Computed values

crystal, space group, theory, ΔHf [eV atom⁻¹]
BaV2OF6, Cc, r2SCAN meta-GGA, -3.47
Cd2P3Cl, C2/c, DFT (PBE), -0.40
Fe7MoO12, P1, r²SCAN+U, -1.67
FeCl2F, C2, r²SCAN+U, -1.45
Heusler Ni2ZrSn, -, r2SCAN meta-GGA, -0.49
CsPb2Nb3O10, P4/mmm, DFT (PBE), -2.27
AgInF4, I-4m2, r²SCAN+rVV10, -2.21
Ta3GeC, Pnma, r2SCAN meta-GGA, -0.49